When the initial uptake of bis(ethylcyclopentadienyl)ruthenium after the inhibitor aniline (100 Pa; a layer with a one-molecule gap in each cell wherever it stays) on bare Mo(110) against SiOCH (modelled by methylated amorphous SiO2 with 2.8 Si-CH3 and 1.4 OH per nm²) (precursor partial pressure 10 Pa) is calculated with transition-state theory on r2SCAN+rVV10 (no better than guessing on published processes) (remark: this method missed its lab check on sticking probabilities; first steps on ideal surfaces, not a film's selectivity; one patch of a glass that a learned potential made; the slab may have a lower form; this approach missed its lab check on selectivity; uptake on SiOCH is rough), the lg of the substrate-to-substrate uptake rate ratio, Mo(110) divided by SiOCH, T = 250 °C is 18.6 and the lg of the substrate-to-substrate uptake rate ratio, Mo(110) divided by SiOCH, T = 350 °C is 15.6. We ran r2SCAN+rVV10 on one triplet O2 molecule in a-SiN:H ([H] = 20 at.%, cell composition Si44N62H26) (bottleneck in one amorphous cell, ringed by 7 Si and 7 N atoms, centred 1.92 Å from the closest atom of the unperturbed matrix, shortest contact d(O–H) = 2.18 Å, at the TS) (remark: the glass is a bond-switching model; the search can miss sites where the gas takes an electron or reacts; for the intact gas, which may also react with the glass; the gas is partly an ion, which semilocal DFT favours) and found that its largest harmonic wavenumber of the guest species with the host immobilized is 1340 cm^-1, its 2nd highest guest harmonic frequency in the frozen-host approximation is 370 cm^-1, its 3rd highest harmonic frequency of the guest (host atoms fixed) is 280 cm^-1, its guest harm. vib. freq. (4th highest, glass fixed) is 210 cm^-1 and its guest harm. vib. freq. (5th highest, glass fixed) is 180 cm^-1. We ran rev-vdW-DF2 on CHCHCHCCH* dissociation to CHCHCHC* + CH* on CoSi2(111)-Si (remark: the surface itself rearranges) and found that its r‡(C–C), breaking bond is 2.02 angstrom, its imaginary frequency of the transition state (magnitude, rigid slab) is 275 cm^-1, its transition-state net Bader charge of the adsorbate is -3.04 e and its zero-point vibrational energy correction to the forward reaction barrier is -0.07 eV. When the gas-phase dissociation NiF(dmamp) → NiF + dmamp (dmamp: 1-dimethylamino-2-methyl-2-propoxo) is calculated with ωB97M-V//ωB97X-D3(BJ) (remark: not checked against measurements), the energy required to break the bond at T = 0 K is 4.55 eV. We ran r2SCAN on PBEsol geometries on substitutional Ga on the Mo site at the 1/2⟨111⟩ screw dislocation in Mo in Im-3m (dislocation with b = 1/2⟨111⟩ lying along ⟨111⟩, defect–image distance 8.1 Å along the line) (remark: this method missed its lab check in other metals) and found that its dislocation binding energy E_b (E_b > 0 means attraction) is 0.57 eV. When C ingress at the Si-terminated (10-12) face of TaSi2 (1.0 × 10¹⁴ C atoms/cm², from the preferred adsorption site to the preferred site up to 2.15 Å below the surface) is calculated with r2SCAN+rVV10 + harmonic transition-state theory on rescaled rev-vdW-DF2 geometries and vibrations (remark: not checked against measurements), the log₁₀ rate constant (s⁻¹) at 200 °C is 1.9, the log₁₀ rate constant (s⁻¹) at 300 °C is 3.8 and the log₁₀ rate constant (s⁻¹) at 400 °C is 5.2. We ran transition-state theory on r2SCAN+rVV10 on the reaction Hf(NMe2)4 → C8H23HfN4* + H* (by C-H scission; Hf(NMe2)4 = tetrakis(dimethylamido)hafnium) at a full inhibitor layer of butanethiol (bound by BuSH → C4H9* + S* + ½ H2; 2.7 per nm²) on bare W(110) (1.48 nm² cell, gas at 10 Pa) (remark: not checked against measurements; with estimated vibrations) and found that its Arrhenius activation energy at 250 °C, relative to the adsorbed state is 0.62 eV, its log10 of the frequency factor for reaction of the adsorbed molecule in s⁻¹ at 250 °C is 8.5, its lg(k/s⁻¹) for the reaction starting from the adsorbed state, 250 °C is 2.6, its log10 of the backward rate constant (s⁻¹) at 250 °C is 9.5 and its decadic logarithm of the reaction probability per incident molecule at 250 °C is -8.9. When Na in an interstitial site at the intrinsic (111) stacking fault in CdTe in F-43m (net charge +1 e) is calculated with DFT-r2SCAN, the Bader charge of Na at the lowest-energy site in the fault is 0.84 e, the d_NN(Na), lowest-energy fault site is 3.141 angstrom, the Q_Bader(Na), far from the fault is 0.83 e and the shortest interatomic distance to Na at a site far from the fault is 3.073 angstrom. When the reaction Ru(CH2CHCCH2)* → Ru* + CH2CHCCH2* on Ru(10-15) is calculated with harmonic transition-state theory on optB88-vdW//rev-vdW-DF2 (remark: the same calculation in rev-vdW-DF2 missed its lab check on barriers), the log10 of the forward rate coefficient in s⁻¹ at 200 °C is 3.5, the log10 of the forward rate coefficient in s⁻¹ at 300 °C is 5.2, the log10 of the forward rate coefficient in s⁻¹ at 400 °C is 6.4 and the log10(k_rev/s⁻¹) at 300 °C, per site at unit coverages is 5.7. We ran RPBE//rev-vdW-DF2 on N(CH3)2/Ti5Si3(0001) with mixed Si/Ti termination (remark: the same calculation in rev-vdW-DF2 missed its lab check; its magnetic state may differ from rev-vdW-DF2's; the program warned about an electronic state) and found that its E_f [CH4(g)/NH3(g)/H2(g) reference] is 1.61 eV. We ran DFT-r2SCAN on interstitial hydrogen in beta-Si3N4 (total magnetic moment 0 μB for q = +1 and 1 μB for q = 0, metastable configuration at q = 0) (remark: one charge is never the lowest (negative U); from an extrapolated curve; such barriers missed their lab check, and real ones can be far lower) and found that its classical electron-capture energy barrier from the crossing of the configuration-coordinate curves, initial charge +1 is 0.15 eV, its Marcus-theory energy barrier to electron capture, initial charge +1 is 0.20 eV and its Marcus barrier for valence-band hole capture by the 0 charge state is 1.56 eV. When an N DB (backed by 2 Si) near the Si(001)/nitrided SiO2 interface (1.9 Å into the amorphous SiO2 from interface 2, total charge -1, reaction: N-H → bare N + H in a nearby bond) is calculated with HISS + transition-state theory with a kT/h prefactor (remark: one path at one site in one model; the products have a lower arrangement; not checked against measurements), the log10(k_rev/s⁻¹) with zero-point energy correction at 125 °C is 10.3 and the log10(k_rev/s⁻¹) with zero-point energy correction at 400 °C is 11.6. When an O atom (bonded to 1 In and 3 Zn; 2.73 Å from the defect) at an O vacancy holding two H (charge 0; as two H on metals; the missing O was bonded to 1 In and 3 Zn; nearest metals Zn at 2.0 Å, Zn at 2.1 Å, In at 2.4 Å, Zn at 2.6 Å and Zn at 2.6 Å) in amorphous indium-zinc oxide (1:5 In:Zn) is calculated with DFT-r2SCAN (remark: not checked against measurements; a learned potential made the glass; with the core hole its sign may differ), the initial-state O 1s core-level binding energy shift relative to the O average in the defect-free film is 0.12 eV and the initial-state O 1s core-level binding energy shift relative to the same atom in the defect-free structure is -0.12 eV. We ran ωB97M-V//ωB97X-D3(BJ) on gas-phase elimination of atomic fluorine from SnFBr2⁺ yielding SnBr2⁺ (remark: not checked against measurements) and found that its D(0 K) is 3.79 eV. When a shorted capacitor of wurtzite Al0.67Sc0.33N (0001) between Ti-ended TiN(111) electrodes (8 cation planes thick, ordered alloy with zigzag chains of the rarer cation, at +1% biaxial strain, rock-salt TiN strained to fit the film, abrupt single-domain model) is calculated with RPBE on r2SCAN+rVV10 geometries (remark: the same calculation in HSE06 missed its lab check), the electron barrier Φ_e at the interface with negative bound polarization charge is 0.53 eV, the n-type SBH (polarization into the interface) is 1.50 eV, the hole Schottky barrier height with polarization pointing away from the interface is 2.43 eV and the hole SBH at the interface on the head side of the polarization vector is 1.46 eV. We ran r2SCAN+rVV10 on a Pca21 Hf0.5Zr0.5O2(001) capacitor with LaO-terminated LaNiO3(001) electrodes under short-circuit boundary conditions (8 cation planes thick, ordered alloy, cubic perovskite LaNiO3 strained to fit the film, abrupt single-domain model, polarization counted from cubic fluorite) (remark: not checked against measurements) and found that its mean bulk cation–anion polar displacement along the out-of-plane direction is 0.29 angstrom. When an F atom (bonded to Al and Ru of the surface; one of 2 alike) of reacted NF3 (split into N (on Al and Ru) and 3 × F (on Al and Ru)) on bare RuAl (110) substrate (surface coverage 1.00 nm⁻²) is calculated with r2SCAN ΔSCF on r2SCAN+rVV10 geometries (remark: its lab check passed, but had no case like this; other products may be lower), the F 1s binding energy (referenced to the Fermi level, calibrated to one measured line) is 684.06 eV. We ran rev-vdW-DF2 on an antiparallel bilayer of SnS2 in AbC AcB stacking (under a vertical pressure of 2 GPa, sites lettered from the bottom, anions in capitals) (remark: not checked against measurements; sensitive to the choice of valence shells) and found that its van der Waals gap (distance between facing atomic planes) is 2.660 angstrom. We ran PBE0-D3(BJ)/SMD//B3LYP-D4 on the aqueous oxidation of the Si-Ge bond of SiH2(GeH3)-GeH3 (a cluster model of SiGe) by H2O2 with H3O⁺ (3 further explicit waters, etchant at 1 mol/L, its parts already together, one-step oxidation) (remark: this method missed its lab check) and found that its complexation free energy at 25 °C (reactant complex minus separated reactants) is 16.2 kJ mol⁻¹, its Gibbs energy of the transition state relative to the separated reactants (Si-O forms, Ge-O forms, Si-Ge breaks, O-O breaks and 2 H transfers, 25 °C) is 121.4 kJ/mol and its free energy of the product complex with respect to the isolated reactants at 25 °C is -397.7 kJ mol⁻¹. When the aqueous-phase scission of the Si-O linkage by F⁻ in the Si(OSiH3)2(CH3)-OSiH3 cluster representing a low-κ organosilicate dielectric (extra explicit waters: 3, etchant: 1 M, mechanism: associative) is calculated with ωB97M-V/SMD//B3LYP-D4 (remark: this method missed its lab check), the contribution of the gas-phase electronic energy to Δ‡G at T = 25 °C is -72.3 kJ mol⁻¹, the solvation contribution to the Gibbs free energy of activation (implicit solvent, 25 °C) is 71.9 kJ mol⁻¹, the ZPE contribution to ΔG‡ at 25 °C is 13.6 kJ mol⁻¹, the ΔH‡_thermal (25 °C, excl. ZPE) is -5.9 kJ mol⁻¹ and the -TΔS term in the Gibbs free energy barrier at 25 °C is 72.1 kJ mol⁻¹. When ion-pair production in the gas phase (e + GeFBr3 → GeBr3⁺ + F⁻ + e) is calculated with PBE0-D3(BJ)//ωB97X-D3(BJ) (remark: not checked against measurements), the thermodynamic threshold energy at 0 K is 9.67 eV. When NbNiP in Pnma (at the r2SCAN equilibrium geometry, lattice constants ordered b < a < c) is calculated with DFT-HSE06, the ρ₀λ product along a (constant mean free path approximation) is 47.8 ×10⁻¹⁶ Ω m², the product of bulk resistivity and electron mean free path for current along b, with constant mean free path is 47.7 ×10⁻¹⁶ Ω m², the (ρ₀λ)_c, constant mean free path is 43.0 ×10⁻¹⁶ Ω m² and the resistivity × mean free path (constant MFP, based on direction-averaged conductivity) is 46.0 ×10⁻¹⁶ Ω m². We ran RPBE on r2SCAN+rVV10 geometries on single Al atom on freestanding pristine monolayer HfSe2 in the 1T phase (remark: the same calculation in r2SCAN+rVV10 missed its lab check; may not be converged) and found that its transition-state energy for penetration relative to the free atom is 0.53 eV. We ran rev-vdW-DF2//r2SCAN+rVV10 on the ligand transfer F* + HCl → Cl* + HF, which hands Cl to a top Zr atom (originally bonded to 5 F and 3 O) on fluorinated monoclinic ZrO2(-111) surface at a F coverage of 18.0 nm⁻² (simulation cell with a 1.33 nm² cross-section parallel to the surface) (remark: not checked against measurements; the ligand ends on another atom; the starting site has a lower form; the surface is metastable, as it has a lower form) and found that its energy of reaction between the separated reactants and the separated products is 0.39 eV. When the nearest metal to an H on metal at an O vacancy holding two H (charge +2) in non-crystalline In–Ga–Zn oxide with [In]:[Ga]:[Zn] = 1:1:2 is calculated with LAK on r2SCAN geometries (remark: such values missed their lab check; a learned potential made the glass; some sites include a lasting rearrangement of the glass), the zinc-67 quadrupolar coupling magnitude C_Q averaged across 4 sites where the atom is zinc is 27.5 MHz, the minimum magnitude of the ⁶⁷Zn quadrupolar coupling constant C_Q over 4 sites where that atom is Zn is 19.4 MHz, the ⁶⁷Zn NMR quadrupolar coupling magnitude abs(C_Q), highest of 4 Zn sites is 38.3 MHz and the 1σ spread in the magnitude of C_Q(⁶⁷Zn) across 4 Zn sites is 8.0 MHz. When C on O's site next to a vacancy of O in α-Al2O3 in R-3c (charge -1, spin 1/2, about C1 symmetry, nucleus: O with 4 Al at 1.86 to 1.97 Å, 1.97 Å from the atom with the most spin) is calculated with r2SCAN on HSE06 geometries (remark: in a test radical the isotropic part was over 25% off the all-electron value), the isotropic ¹⁷O HFCC is -23.5 MHz and the A_dip(¹⁷O) (A∥ = A_iso + 2A_dip) is -4.62 MHz. We ran DFT-r2SCAN on Sc replacing Cu at the peak of the γ-surface path for a 1/6[11-2] displacement on (111) in Cu in Fm-3m (remark: not checked against measurements) and found that its E_seg at the site nearest the fault plane, negative for binding is -0.120 eV and its change in fault energy per 1% of sites, estimated for a dilute random solid solution is -6.6 mJ/m². We ran r2SCAN+rVV10 on CF2 on O-terminated TiN(111), with 1 ML O in the next-layer N sites and 1/3 of the O atoms capped by H (coverage 1.08 per nm², reacted: CHF2 (with H from the surface, on O)) (remark: not checked against measurements; an idealized termination; other products may be lower) and found that its reactive adsorption energy from the gas (negative if exothermic) is -2.83 eV. We ran r2SCAN + transition-state theory with a kT/h prefactor on a Si dangling bond (backed by three Si, a centre of the Pb family) near the interface of Si2N2O on Si(001) (0.8 Å into the Si from interface 1, total charge 0, reaction: Si-H + H2O → Si-OH + H2) (remark: one path at one site in one model; the bonds that change differ from those named; not checked against measurements) and found that its log10 of the ZPE-corrected forward rate constant in s⁻¹ at 125 °C is -12.4, its log10 of the ZPE-corrected forward rate constant in s⁻¹ at 400 °C is -1.8, its log10(k_rev/s⁻¹) with zero-point energy correction at 125 °C is -17.1 and its log10(k_rev/s⁻¹) with zero-point energy correction at 400 °C is -4.6. When HfI4 adsorbed on Si(100)-2×1:H, with a single H on every dimer atom (surface cell area 1.18 nm², p = 10 Pa) is calculated with transition-state theory on optB88-vdW//r2SCAN+rVV10 (remark: not checked against measurements), the log10 of the equilibrium fractional coverage of the molecular (non-dissociated) precursor state at 250 °C, ignoring its reactions is -8.4. When the reaction Hf* + 4 F* + 2 CH3CN(g) → Hf vacancy + HfF4(CH3CN)2(g) at a top Hf atom (originally bonded to already come out onto the surface, 6.3 Å from its site, and has 6 F) on fluorinated monoclinic HfO2(-111) surface at a F coverage of 18.3 nm⁻² (on a reconstructed surface, cell area 1.31 nm²) is calculated with HSE06-D3(BJ)//r2SCAN+rVV10 (remark: not checked against measurements; the surface has many rebuilt forms, and lower ones may exist; the surface is metastable, as it has a lower form), the energy of the overall reaction per atom removed is 1.39 eV. We ran LAK ΔSCF on r2SCAN geometries on an O atom (bonded to 3 Al at 1.77 to 1.90 Å; 2.4 Å from the defect's centre; 4.1 Å into the amorphous Al2O3 from the electrode's outer plane) at an O vacancy (3.8 Å into the amorphous Al2O3 from the electrode's outer plane) in a stack of TiN(001)/amorphous Al2O3/TiN(001) with an excess of 5.2 O atoms nm⁻² (remark: atoms' shifts narrowly missed their lab check; one small model of the interface; the stack has a lower, rebuilt form; the oxide's binding energies are probably too high) and found that its O 1s binding energy relative to the Fermi level, calibrated to one measured line is 531.70 eV.